Relaxed structures from a DFT study of Si on Sb's site at the Sb core of the 30° Shockley partial in AlSb (F-43m)

They can include metastable forms and reference structures, such as a clean host or a free molecule. Learned potentials proposed many of the starting structures, and made any amorphous part.

The defect in the dipole's cell (Al288Sb287Si, charge -1), relaxed in r2SCAN:
576
Lattice="23.3494 -21.4254 1.0394 22.1577 21.4254 -0.9375 0 0 17.4789" pbc="T T T"
Sb 13.612 10.25 -0.401
Al 16.153 11.131 -0.265
Al 31.293 11.148 -0.332
Sb 18.726 6.681 -0.214
Sb 26.308 6.669 -0.181
Al 21.255 7.562 -0.178
Al 28.823 7.558 -0.24
Sb 21.229 10.237 -0.193
Sb 28.79 10.229 -0.244
Al 23.754 11.124 -0.188
Sb 16.184 13.813 -0.236
Al 18.724 14.699 -0.159
Al 26.276 14.694 -0.184
Al 18.788 4.007 -0.141
Al 26.381 3.997 -0.12
Sb 23.757 13.799 -0.149
Sb 18.793 17.375 -0.066
Sb 26.306 17.366 -0.099
Al 16.543 0.446 0.042
Al 23.993 0.432 0.038
Al 21.334 18.283 -0.04
Sb 14.094 -0.491 0.117
Al 14.124 -3.162 0.304
Al 29.268 -3.117 0.252
Sb 31.911 -7.561 0.421
Sb 34.464 -3.908 0.414
Al 11.681 -6.844 0.492
Al 34.443 -6.613 0.522
Sb 11.695 -4.223 0.482
Sb 9.137 -7.626 0.638
Al 6.651 -3.138 0.76
Al 37.026 -3.064 0.908
Sb 6.714 -0.45 0.889
Al 4.271 0.479 1.027
Sb 44.904 -0.462 1.161
Al 42.405 0.447 1.229
Sb 4.619 3.138 1.317
Sb 37.194 -0.403 1.364
Al 7.197 3.99 1.384
Sb 7.243 6.676 1.494
Al 37.579 4.082 1.613
Sb 37.619 6.744 1.653
Al 9.791 7.544 1.699
Sb 10.423 -0.661 1.815
Sb 12.438 3.062 1.82
Sb 35.071 3.26 1.807
Al 32.585 7.623 1.802
Sb 32.567 10.283 1.828
Al 12.343 11.171 1.759
Al 14.957 3.997 1.95
Sb 14.909 6.678 1.866
Sb 30.093 6.68 1.936
Sb 17.429 10.245 1.933
Al 27.532 11.12 1.949
Al 30.157 4.004 2.002
Sb 22.524 6.671 2.015
Al 17.443 7.566 1.957
Al 25.045 7.558 2.005
Sb 25.014 10.231 1.993
Al 19.962 11.129 1.99
Sb 19.979 13.807 2.029
Sb 27.526 13.791 1.983
Al 22.508 14.699 2.046
Sb 32.74 -0.451 2.117
Sb 20.07 3.113 2.066
Sb 27.651 3.108 2.068
Al 22.592 3.997 2.079
Sb 22.564 17.375 2.139
Al 25.09 18.282 2.111
Sb 25.298 -0.459 2.218
Al 12.788 0.42 2.236
Al 20.225 0.443 2.243
Al 27.809 0.435 2.179
Sb 17.718 -0.45 2.288
Sb 20.403 -18.297 2.393
Al 22.925 -17.393 2.355
Sb 22.994 -14.716 2.439
Al 25.523 -13.827 2.45
Al 22.988 -6.688 2.448
Sb 22.925 -4.015 2.375
Al 17.868 -3.122 2.405
Al 25.447 -3.13 2.38
Al 17.972 -13.803 2.503
Sb 17.975 -11.133 2.531
Sb 25.547 -11.148 2.482
Al 28.081 -10.264 2.529
Al 20.492 -10.248 2.483
Sb 20.468 -7.575 2.465
Sb 28.072 -7.585 2.5
Sb 15.371 -4.03 2.499
Sb 30.563 -4.011 2.479
Al 33.09 -3.075 2.53
Al 15.416 -6.701 2.55
Al 30.604 -6.689 2.58
Al 10.407 -3.232 2.588
Al 35.055 0.72 2.616
Sb 33.166 -11.182 2.689
Al 12.933 -10.277 2.672
Sb 12.915 -7.616 2.703
Sb 35.716 -7.556 2.739
Al 7.879 -6.74 2.835
Sb 7.898 -4.079 2.895
Al 38.265 -6.7 2.978
Al 8.201 0.428 2.953
Sb 38.325 -4.021 3.068
Al 40.889 -3.143 3.166
Sb 3.094 -0.461 3.224
Al 0.601 0.454 3.294
Sb 41.153 -0.472 3.394
Al 38.656 0.402 3.5
Sb 8.509 3.061 3.56
Sb 38.803 3.104 3.748
Al 11.079 3.901 3.936
Sb 11.075 6.61 3.915
Al 36.365 7.615 3.858
Al 33.867 4.181 4.003
Sb 33.827 6.82 3.993
Al 13.607 7.55 4.026
Sb 13.611 10.247 3.97
Al 31.309 11.146 4.033
Al 28.831 7.57 4.125
Sb 28.797 10.242 4.123
Al 16.15 11.136 4.107
Sb 16.173 13.821 4.138
Sb 16.25 3.11 4.176
Sb 31.424 3.108 4.174
Al 18.784 3.997 4.233
Al 26.383 3.998 4.246
Sb 18.721 6.674 4.158
Sb 26.317 6.672 4.186
Al 21.251 7.559 4.193
Sb 21.23 10.236 4.176
Al 23.756 11.127 4.182
Sb 23.769 13.804 4.219
Al 18.715 14.7 4.216
Al 26.292 14.7 4.184
Al 31.518 0.412 4.327
Sb 23.871 3.108 4.273
Sb 18.773 17.376 4.316
Sb 26.348 17.379 4.266
Al 21.311 18.281 4.336
Sb 21.53 -0.454 4.415
Sb 29.017 -0.46 4.41
Al 16.391 0.444 4.442
Al 24.034 0.437 4.395
Sb 24.17 -18.291 4.534
Al 26.71 -17.391 4.547
Al 19.147 -17.399 4.594
Sb 26.784 -14.713 4.639
Al 21.732 -13.823 4.632
Sb 24.256 -7.581 4.643
Sb 19.146 -4.018 4.585
Sb 26.728 -4.024 4.588
Al 21.656 -3.125 4.552
Al 29.253 -3.123 4.629
Sb 13.863 -0.47 4.555
Sb 19.213 -14.719 4.671
Al 29.327 -13.833 4.705
Sb 21.749 -11.145 4.665
Sb 29.361 -11.147 4.727
Al 16.718 -10.252 4.729
Al 24.274 -10.257 4.663
Sb 16.694 -7.584 4.719
Al 19.205 -6.69 4.653
Al 26.786 -6.699 4.67
Al 14.09 -3.137 4.674
Sb 14.211 -11.155 4.824
Al 31.901 -10.254 4.848
Sb 31.916 -7.558 4.79
Sb 34.483 -3.906 4.779
Al 11.623 -6.676 4.869
Al 34.451 -6.612 4.888
Sb 11.576 -3.98 4.874
Sb 9.13 -7.613 5.006
Al 6.72 -3.151 5.125
Sb 6.997 -0.469 5.216
Al 35.116 0.72 5.231
Al 37.067 -3.097 5.257
Al 4.466 0.447 5.363
Sb 44.825 -0.462 5.555
Al 42.328 0.449 5.634
Sb 37.431 -0.471 5.712
Sb 4.645 3.123 5.676
Al 7.207 3.991 5.736
Sb 7.252 6.677 5.851
Al 37.606 4.085 5.953
Sb 37.627 6.747 6.023
Sb 35.116 3.237 6.131
Al 9.797 7.543 6.062
Al 12.343 11.173 6.129
Sb 12.398 3.044 6.22
Sb 14.897 6.662 6.241
Al 32.578 7.633 6.205
Sb 32.564 10.29 6.211
Al 14.942 3.975 6.331
Al 30.146 4.01 6.339
Sb 30.086 6.685 6.305
Al 17.435 7.556 6.328
Sb 17.426 10.237 6.3
Al 27.53 11.113 6.32
Sb 20.078 3.113 6.435
Sb 27.642 3.108 6.438
Al 22.598 3.997 6.448
Sb 22.527 6.671 6.383
Al 25.047 7.556 6.371
Sb 25.012 10.228 6.362
Al 19.961 11.124 6.358
Sb 19.983 13.801 6.394
Sb 27.517 13.782 6.36
Al 22.511 14.698 6.411
Sb 32.959 -0.391 6.47
Sb 22.572 17.374 6.496
Al 25.098 18.286 6.466
Sb 17.752 -0.455 6.593
Sb 25.265 -0.463 6.611
Al 20.251 0.443 6.576
Al 27.765 0.435 6.581
Al 22.913 -17.392 6.729
Sb 20.387 -18.296 6.767
Sb 22.988 -14.714 6.81
Al 25.517 -13.818 6.821
Sb 20.465 -7.574 6.843
Al 22.986 -6.69 6.823
Sb 15.374 -4.035 6.841
Sb 22.921 -4.017 6.753
Sb 30.588 -3.988 6.843
Al 17.873 -3.126 6.759
Al 25.441 -3.132 6.754
Al 12.67 0.424 6.807
Al 17.978 -13.801 6.872
Sb 17.976 -11.131 6.907
Sb 25.548 -11.14 6.851
Al 28.083 -10.256 6.901
Al 20.493 -10.247 6.856
Sb 28.082 -7.574 6.869
Al 15.422 -6.707 6.904
Al 30.617 -6.672 6.948
Al 33.121 -3.041 6.887
Al 12.933 -10.282 7.007
Sb 12.918 -7.622 6.998
Sb 33.168 -11.183 7.057
Sb 35.711 -7.554 7.112
Al 7.871 -6.762 7.217
Al 10.377 -3.279 7.191
Sb 7.864 -4.103 7.308
Al 38.259 -6.696 7.36
Sb 38.307 -4.014 7.466
Sb 3.133 -0.454 7.519
Al 8.004 0.478 7.546
Al 40.868 -3.133 7.551
Al 0.635 0.456 7.61
Sb 10.373 -0.663 7.812
Sb 41.061 -0.456 7.818
Al 38.555 0.476 7.961
Sb 8.465 3.109 7.954
Sb 38.787 3.15 8.132
Al 36.361 7.624 8.226
Al 11.059 3.917 8.332
Al 33.866 4.06 8.346
Sb 11.065 6.62 8.29
Sb 13.611 10.248 8.338
Sb 33.852 6.732 8.352
Al 13.603 7.552 8.399
Al 31.294 11.144 8.407
Sb 16.272 3.111 8.547
Sb 31.39 3.136 8.532
Sb 18.727 6.683 8.527
Al 28.823 7.556 8.5
Sb 21.229 10.237 8.547
Sb 28.79 10.228 8.496
Al 16.153 11.13 8.475
Sb 16.183 13.813 8.503
Al 31.604 0.473 8.613
Sb 23.867 3.105 8.647
Al 18.794 4.009 8.6
Al 26.381 3.996 8.62
Sb 26.308 6.669 8.559
Al 21.257 7.563 8.562
Al 23.754 11.124 8.552
Sb 23.757 13.799 8.591
Al 18.724 14.698 8.581
Al 26.276 14.691 8.558
Sb 26.302 17.365 8.641
Sb 29.096 -0.45 8.743
Sb 18.794 17.375 8.674
Al 21.335 18.283 8.7
Sb 21.479 -0.453 8.801
Al 23.992 0.432 8.779
Al 16.567 0.453 8.791
Sb 24.179 -18.292 8.894
Al 26.719 -17.394 8.905
Al 21.64 -3.124 8.923
Sb 14.113 -0.486 8.889
Al 19.148 -17.393 8.974
Sb 19.213 -14.715 9.044
Sb 26.787 -14.716 8.999
Al 21.733 -13.822 9.005
Sb 21.754 -11.145 9.035
Al 24.279 -10.255 9.034
Sb 24.264 -7.579 9.012
Al 19.19 -6.686 9.025
Al 26.793 -6.693 9.039
Sb 19.126 -4.012 8.96
Sb 26.74 -4.016 8.955
Al 14.139 -3.168 9.043
Al 29.268 -3.117 8.991
Al 29.331 -13.842 9.071
Sb 29.361 -11.154 9.095
Al 16.705 -10.249 9.1
Sb 16.675 -7.578 9.094
Sb 14.186 -11.13 9.197
Al 31.9 -10.259 9.217
Sb 31.911 -7.562 9.16
Al 11.686 -6.861 9.239
Sb 34.464 -3.908 9.154
Al 34.444 -6.614 9.262
Sb 11.708 -4.233 9.252
Sb 9.136 -7.628 9.379
Al 6.65 -3.151 9.511
Al 37.026 -3.064 9.647
Sb 6.703 -0.458 9.666
Al 4.254 0.48 9.779
Sb 44.908 -0.462 9.902
Al 42.407 0.446 9.968
Sb 37.194 -0.404 10.102
Sb 4.613 3.138 10.058
Al 7.184 4.003 10.139
Sb 7.24 6.685 10.235
Al 37.579 4.082 10.352
Sb 37.619 6.744 10.392
Al 9.791 7.542 10.443
Sb 35.071 3.26 10.546
Al 32.585 7.624 10.542
Al 12.343 11.17 10.5
Sb 12.435 3.064 10.576
Sb 14.908 6.678 10.608
Sb 32.566 10.284 10.569
Sb 10.436 -0.672 10.736
Al 14.96 3.998 10.695
Al 30.157 4.005 10.741
Sb 30.093 6.681 10.676
Al 17.443 7.566 10.698
Al 25.045 7.557 10.745
Sb 17.428 10.245 10.674
Sb 25.013 10.23 10.733
Al 19.962 11.129 10.73
Al 27.531 11.117 10.69
Sb 27.523 13.788 10.725
Sb 20.07 3.113 10.809
Sb 27.651 3.108 10.807
Al 22.592 3.997 10.82
Sb 22.523 6.67 10.755
Sb 19.98 13.807 10.769
Al 22.509 14.699 10.788
Sb 32.74 -0.452 10.856
Al 27.809 0.435 10.919
Sb 22.565 17.375 10.879
Al 25.092 18.282 10.858
Sb 25.299 -0.459 10.958
Sb 17.713 -0.448 11.046
Al 12.822 0.435 11.022
Al 20.222 0.443 10.988
Sb 20.404 -18.298 11.132
Al 22.926 -17.394 11.096
Sb 22.926 -4.015 11.115
Al 17.867 -3.12 11.146
Al 25.447 -3.13 11.119
Sb 22.994 -14.717 11.179
Al 17.972 -13.803 11.243
Al 25.524 -13.828 11.191
Sb 25.547 -11.149 11.221
Al 20.492 -10.248 11.222
Sb 20.468 -7.575 11.205
Sb 28.072 -7.586 11.24
Al 22.988 -6.689 11.188
Sb 15.367 -4.025 11.248
Sb 30.563 -4.011 11.218
Sb 17.975 -11.133 11.271
Al 28.081 -10.266 11.27
Al 15.413 -6.698 11.291
Al 30.605 -6.689 11.32
Al 33.09 -3.076 11.27
Sb 33.166 -11.183 11.429
Al 12.932 -10.274 11.416
Al 10.41 -3.282 11.379
Al 35.055 0.72 11.354
Sb 12.912 -7.611 11.459
Sb 35.715 -7.556 11.479
Al 7.877 -6.75 11.58
Sb 7.89 -4.09 11.646
Al 38.265 -6.701 11.718
Al 8.162 0.443 11.748
Sb 38.325 -4.021 11.807
Al 40.889 -3.143 11.906
Sb 3.096 -0.461 11.98
Al 0.602 0.454 12.038
Sb 41.152 -0.473 12.133
Al 38.655 0.401 12.238
Sb 8.504 3.074 12.306
Sb 38.803 3.103 12.487
Al 36.365 7.615 12.597
Al 11.082 3.898 12.706
Al 33.867 4.181 12.742
Sb 11.073 6.608 12.657
Sb 33.827 6.82 12.733
Sb 13.61 10.245 12.71
Al 13.605 7.548 12.771
Al 16.149 11.135 12.848
Al 31.309 11.149 12.775
Sb 16.246 3.107 12.921
Sb 31.424 3.108 12.913
Sb 18.719 6.672 12.899
Sb 26.318 6.673 12.926
Al 21.25 7.559 12.933
Al 28.831 7.571 12.866
Sb 21.23 10.235 12.916
Sb 28.798 10.243 12.864
Al 23.756 11.127 12.923
Sb 16.173 13.82 12.878
Al 26.293 14.701 12.929
Sb 23.872 3.108 13.013
Al 18.779 3.996 12.975
Al 26.383 3.998 12.986
Sb 23.77 13.804 12.959
Al 18.714 14.699 12.956
Sb 26.353 17.378 13.009
Sb 29.018 -0.46 13.149
Al 24.035 0.437 13.134
Al 31.518 0.412 13.066
Sb 18.773 17.376 13.056
Al 21.311 18.28 13.076
Sb 21.531 -0.454 13.156
Al 16.363 0.441 13.199
Sb 24.171 -18.292 13.276
Al 19.148 -17.399 13.334
Al 26.711 -17.393 13.295
Sb 19.145 -4.018 13.326
Sb 26.728 -4.024 13.327
Al 21.654 -3.126 13.291
Sb 19.214 -14.719 13.41
Sb 26.784 -14.714 13.38
Al 21.733 -13.824 13.372
Sb 21.749 -11.145 13.404
Al 24.275 -10.258 13.402
Sb 24.257 -7.581 13.382
Al 19.204 -6.689 13.391
Al 26.786 -6.699 13.41
Al 14.073 -3.124 13.416
Al 29.254 -3.123 13.368
Sb 13.83 -0.455 13.361
Al 29.327 -13.835 13.455
Sb 29.361 -11.148 13.469
Al 16.718 -10.25 13.468
Sb 16.693 -7.582 13.459
Sb 31.916 -7.558 13.529
Sb 34.483 -3.906 13.518
Sb 14.212 -11.156 13.564
Al 31.901 -10.254 13.588
Al 11.617 -6.657 13.626
Al 34.451 -6.612 13.628
Sb 11.565 -3.964 13.677
Sb 9.13 -7.61 13.752
Al 6.726 -3.149 13.887
Al 37.067 -3.098 13.996
Sb 7.01 -0.474 14.004
Al 35.115 0.72 13.97
Al 4.482 0.445 14.119
Sb 44.822 -0.462 14.295
Al 42.325 0.449 14.373
Sb 4.65 3.121 14.42
Sb 37.431 -0.471 14.451
Al 7.215 3.977 14.505
Sb 7.255 6.668 14.596
Al 37.606 4.084 14.692
Sb 37.627 6.746 14.762
Al 9.798 7.544 14.806
Sb 35.116 3.236 14.87
Al 32.578 7.633 14.944
Al 12.343 11.173 14.869
Sb 12.383 3 14.967
Sb 14.89 6.649 14.982
Sb 30.087 6.685 15.045
Sb 17.423 10.232 15.04
Sb 32.564 10.29 14.952
Al 14.914 3.957 15.071
Al 30.146 4.01 15.079
Sb 22.527 6.672 15.122
Al 17.428 7.55 15.067
Al 25.048 7.558 15.11
Sb 25.015 10.231 15.102
Al 19.958 11.121 15.098
Al 27.533 11.121 15.06
Sb 19.982 13.799 15.133
Sb 27.528 13.791 15.101
Sb 32.96 -0.391 15.209
Sb 20.077 3.113 15.174
Sb 27.642 3.108 15.177
Al 22.597 3.998 15.188
Al 22.51 14.697 15.151
Sb 22.572 17.373 15.236
Al 25.099 18.285 15.208
Sb 17.751 -0.456 15.333
Sb 25.267 -0.463 15.35
Al 20.248 0.443 15.314
Al 27.767 0.435 15.32
Sb 20.386 -18.296 15.506
Al 22.912 -17.392 15.47
Sb 22.921 -4.017 15.491
Al 17.865 -3.127 15.497
Al 25.441 -3.132 15.493
Sb 22.988 -14.714 15.55
Al 17.978 -13.801 15.61
Al 25.517 -13.819 15.563
Sb 17.977 -11.131 15.645
Sb 25.548 -11.141 15.591
Al 28.083 -10.256 15.642
Al 20.493 -10.247 15.595
Sb 20.465 -7.574 15.581
Sb 28.082 -7.574 15.609
Al 15.42 -6.701 15.643
Al 22.985 -6.69 15.562
Sb 15.367 -4.031 15.58
Sb 30.589 -3.989 15.582
Al 33.121 -3.041 15.627
Al 12.456 0.343 15.611
Al 12.933 -10.282 15.746
Sb 12.92 -7.625 15.741
Al 30.617 -6.673 15.687
Sb 33.167 -11.182 15.796
Sb 35.711 -7.553 15.851
Al 7.879 -6.734 15.96
Al 10.374 -3.067 15.978
Al 38.259 -6.696 16.099
Sb 7.904 -4.079 16.056
Sb 38.306 -4.014 16.205
Al 40.868 -3.133 16.29
Sb 3.128 -0.455 16.259
Al 8.208 0.38 16.304
Al 0.633 0.456 16.348
Si 10.378 -0.671 16.57
Sb 41.059 -0.456 16.557
Al 38.554 0.476 16.7
Sb 8.48 3.063 16.7
Sb 38.786 3.15 16.872
Sb 11.068 6.623 17.029
Al 36.361 7.622 16.964
Al 11.048 3.921 17.058
Al 33.867 4.059 17.085
Sb 33.852 6.731 17.091
Al 13.602 7.553 17.136
Sb 16.267 3.107 17.281
Sb 31.39 3.135 17.271
Al 31.605 0.472 17.353
Sb 23.867 3.105 17.386
Sb 21.482 -0.453 17.537
Sb 29.096 -0.45 17.483
Sb 24.18 -18.292 17.634
Al 26.721 -17.395 17.646
Al 19.147 -17.393 17.713
Sb 26.788 -14.716 17.739
Al 21.733 -13.822 17.744
Sb 19.126 -4.013 17.696
Sb 26.739 -4.016 17.694
Al 21.639 -3.124 17.662
Sb 19.213 -14.714 17.783
Al 29.334 -13.844 17.812
Sb 29.362 -11.155 17.835
Sb 21.754 -11.144 17.775
Al 24.278 -10.255 17.774
Al 16.705 -10.249 17.838
Sb 16.676 -7.578 17.83
Sb 24.264 -7.578 17.751
Al 19.19 -6.686 17.764
Al 26.793 -6.692 17.778
Sb 14.188 -11.134 17.934
Al 31.9 -10.258 17.956
